Simulation summary

According to r²SCAN with a full core hole, an O atom (of a hydroxyl; neighbours In at 2.22 Å (which has 5 O), In at 2.30 Å (6 O), In at 2.38 Å (6 O); H at 0.980 Å; 0.98 Å from the defect) at interstitial H (charge +1; as a hydroxyl; nearest metals In at 2.4 Å, In at 2.6 Å, In at 2.7 Å, In at 2.9 Å and In at 3.0 Å) in amorphous In2O3 (1 eV broadening, energies calibrated against the measured ZnO peak) (remark: such values missed their lab check; a learned potential made the glass) has an O K-edge onset energy (σ = 0.25 Mb) of 533.00 eV, an O K-edge XAS centroid (528–548 eV) of 539.15 eV, an energy position of peak 1 of 2 in the O K-edge X-ray absorption near-edge structure of 537.4 eV and a photon energy of O K-edge absorption peak 2 of 2 of 546.4 eV. According to r²SCAN+rVV10, hexagonal wurtzite AlN with a cation-site Si fraction of 2.08% and an anion-site C fraction of 2.08% (fully relaxed, one Al47SiCN47 SQS, uniform switching through the layered hexagonal (P6_3/mmc) structure) has a V/N_cation at the transition state of 19.55 Å^3, a lattice parameter ratio c/a of the transition-state structure of 1.297 and a calculated band gap (at the transition state) of 3.86 eV. According to HSE06, the Be_{Si}-Sc_{Si} complex in 4H-SiC (P63mc) (4H polytype, charge -2, spin 1/2, on the hexagonal site of Si and the quasi-cubic site of Si, about Cs symmetry, nucleus: Be with 4 C at 1.87 to 1.92 Å, part of the defect, 1.88 Å from the atom with the most spin) has a spin-up minus spin-down p occupation in the atom's PAW sphere of 0.002 electrons. According to G0W0@ωB97X-D3(BJ)//ωB97X-D3(BJ), gaseous nacnac (name: the neutral radical of the N,N'-dimethyl-2,4-pentanediiminato ligand) (remark: not checked against measurements) has a binding energy of occupied level 1 counted down from the HOMO, degenerate levels counted once of 8.0 eV, a binding energy of occupied level 2 counted down from the HOMO, degenerate levels counted once of 9.2 eV, a binding energy of occupied level 3 counted down from the HOMO, degenerate levels counted once of 9.4 eV, a binding energy of occupied level 4 counted down from the HOMO, degenerate levels counted once of 9.6 eV, a binding energy of occupied level 5 counted down from the HOMO, degenerate levels counted once of 9.9 eV and a binding energy of occupied level 6 counted down from the HOMO, degenerate levels counted once of 10.7 eV. At the r2SCAN level, Cr_{i} in ordered ZnSe0.25S0.75 (P-43m) (ordered alloy) (remark: a lower state may be missing) shows an unpaired-electron count n_unp at a net charge of +3 of 3, an unpaired-electron count n_unp at a net charge of +2 of 4, an unpaired-electron count n_unp at a net charge of +1 of 5, an unpaired-electron count n_unp at a net charge of 0 of 4, a m_loc(Cr), q = +3, PAW-sphere projection of 2.83 μ_B and a m_loc(Cr), q = +2, PAW-sphere projection of 3.37 μ_B. At the LAK on r²SCAN geometries level, an In atom (bonded to 6 O; to 5 O without the defect; 2.61 Å from the defect) at interstitial H (charge -1; as a hydroxyl; nearest metals In at 2.6 Å, In at 2.8 Å, In at 2.8 Å, In at 2.8 Å and In at 3.2 Å) in amorphous In-Zn oxide (In:Zn = 2:1) (remark: such values missed their lab check, which had only other elements; a learned potential made the glass; it may ionize in a larger cell; metals trap two of the electrons, and in HSE06 such forms are almost never as stable as charge +1; includes a lasting rearrangement of the glass) shows a C_Q (e²qQ/h) of ¹¹⁵In of 257 MHz. At the HSE06 on r²SCAN geometries level, InGaZnO4 (R3m) with Re on 11.1% of the Zn sites (1.4×10²¹ cm⁻³) (crystal with Ga and Zn in separate layers, periodic array of neutral dopants, at the undoped r2SCAN lattice, site symmetry 1, no spin-orbit coupling) (remark: this method missed its lab check; another form is close in energy, and other methods may prefer it) shows a c-axis optical effective mass of the undoped host at the same electron density in the rigid-band approximation of 0.534 m_e and a m_opt,⊥c (undoped host, RBA, matched electron concentration) of 0.424 m_e. At the LAK with a full core hole on r²SCAN geometries level, an O atom (neighbours In at 2.10 Å (which has 5 O), In at 2.14 Å (5 O), In at 2.20 Å (5 O), In at 2.55 Å (7 O)) in non-crystalline In-Zn oxide of metal composition In:Zn = 5:1 (quenched, defect-free, sample ID 3, 1 eV broadening applied, energy calibrant: measured ZnO peak) (remark: not checked against measurements; a learned potential made the glass) shows an O K-edge σ_abs at peak 1 of 2 of 1.10 Mb and a σ_peak (O K-edge, 2nd of 2 peaks) of 0.83 Mb. According to harmonic transition-state theory on rev-vdW-DF2, the reaction Ir(MeCp)(cod)* + O* → Ir(cyclo[C(CH2)CHCHCHCH])(cod)* + OH* on Ir(111) precovered with 7.4 O per nm² (1.61 nm² cell, cod: 1,5-cyclooctadiene) (remark: this method missed its lab check on clean surfaces' barriers; includes a transfer of charge that depends on the cell, and is probably overstated; the barrier may be too high, as the path starts above the reactants' lowest state; may be too fast, as any rise to the separated fragments isn't counted) has a log₁₀(k1/s⁻¹), forward step, per site with θ = 1 for each adsorbed reactant, T = 200 °C of 2.6, a log₁₀(k1/s⁻¹), forward step, per site with θ = 1 for each adsorbed reactant, T = 300 °C of 4.3 and a log₁₀(k1/s⁻¹), forward step, per site with θ = 1 for each adsorbed reactant, T = 400 °C of 5.6. At the B2GP-PLYP-D3(BJ)//ωB97X-D3(BJ) level, gaseous Cr(CO)5(CNMe) (name: pentacarbonyl(methyl isocyanide)chromium) (remark: not checked against measurements; the double hybrid and the other functionals disagree) shows a first adiabatic ionization energy of 8.43 eV. At the r2SCAN level, an O atom (bonded to 3 Zn; 3.86 Å from the defect) at interstitial H (charge +1; as a hydroxyl; nearest metals Zn at 2.5 Å, Zn at 2.5 Å, Zn at 2.6 Å, Ga at 3.1 Å and In at 3.6 Å) in non-crystalline In–Ga–Zn oxide with [In]:[Ga]:[Zn] = 1:3:6 (remark: such values missed their lab check; a learned potential made the glass; includes a lasting rearrangement of the glass) shows a NQCC C_Q for ¹⁷O of 4.07 MHz and a ηQ of 0.18. According to ωB97X-D3(BJ), the product complex formed when PtF6 is protonolyzed by HN(CH3)2 in the gas phase to Pt(N(CH3)2)F5 and HF (2S+1 = 3) has a r_H–F (bond formed during the reaction) of 0.95 Å and a Mayer bond order of the H–F bond formed in the reaction of 0.91. At the r²SCAN+rVV10//rev-vdW-DF2 level, OH* on Al/Cu-terminated η2-CuAl(001) (b < c < a) (1.23 nm² of surface per periodic cell) (remark: not checked against measurements; the surface itself rearranges; at best metastable in rev-vdW-DF2; lies above a mixture of thinner and denser layers in rev-vdW-DF2; may be far too high, as forms that rebuild the surface were set aside) shows a ΔEf per adsorbate at 8.1 nm^-2 vs. H2O(g) and H2(g), mean of -1.45 eV and a ΔEf per adsorbate at 12.2 nm^-2 vs. H2O(g) and H2(g), mean of -1.33 eV. At the r²SCAN with half a core hole level, an O atom (neighbours Ga at 1.87 Å (which has 4 O), Ga at 1.93 Å (4 O), Ga at 1.94 Å (5 O); 2.69 Å from the defect) at an O vacancy (charge +2; the missing O was bonded to 1 In, 2 Ga and 1 Zn; nearest metals Zn at 2.2 Å, Ga at 2.3 Å, Ga at 2.3 Å, In at 2.5 Å and Ga at 3.3 Å) in amorphous In-Ga-Zn oxide (In:Ga:Zn = 2:3:1) (1 eV broadening, energy scale calibrated to ZnO's measured peak) (remark: not checked against measurements; a learned potential made the glass; includes a lasting rearrangement of the glass) shows an O K-edge σ_abs at peak 1 of 3 of 1.25 Mb, a σ_peak (O K-edge, 2nd of 3 peaks) of 1.34 Mb and a σ_peak (O K-edge XAS, peak 3 of 3) of 0.48 Mb. At the r²SCAN molecular dynamics level, the recoil ejection of Hf from the surface of m-HfO2(-111) (bare, then O exchanged for 2 Cl, 0.8/nm²) (kick along the outward normal to the Hf atom, which has 5 Hf-O and 2 Hf-Cl bonds to the surface and lies 1.77 Å below the highest atom, 1.31 nm² cell at 0 K, one trajectory after a recoil of 25.53 eV, the departing fragment being the kicked atoms with any ligands that hung on them, less any that have broken away) shows a local magnetic moment of the ejected fragment (atomic spheres) at 9.94 fs of 0.00 μ_B, a local magnetic moment of the ejected fragment (atomic spheres) at 21 fs of 0.00 μ_B, a local magnetic moment of the ejected fragment (atomic spheres) at 33.33 fs of 0.00 μ_B, a local magnetic moment of the ejected fragment (atomic spheres) at 44.9 fs of 0.00 μ_B, a local magnetic moment of the ejected fragment (atomic spheres) at 61.12 fs of 0.00 μ_B and a local magnetic moment of the ejected fragment (atomic spheres) at 80.46 fs of 0.00 μ_B. At the r²SCAN+rVV10 level, a top Co atom (originally bonded to 5 Cl) carrying 2 OH (the surface has 2 Cl fewer) on CoCl2 (10-14) (simulation cell with a 1.49 nm² cross-section parallel to the surface) (remark: a structure isn't fully relaxed) shows a Bader charge of the Co atom of 1.28 e, a total Bader charge on the ligands of -1.30 e, a Co atom outward displacement of -0.30 Å, a shortest cobalt–surface bond length of 2.32 Å and a remaining surface coordination of the Co atom, ligands excluded of 3.